Simulation summary

[HSE06] Ba2OsBiO6 [R-3] (remark: not the ground state): computed E_gap = 2.19 eV
[HSE06] CsI2Cl [R-3m]: atomic volume = 47.3 Å³ per atom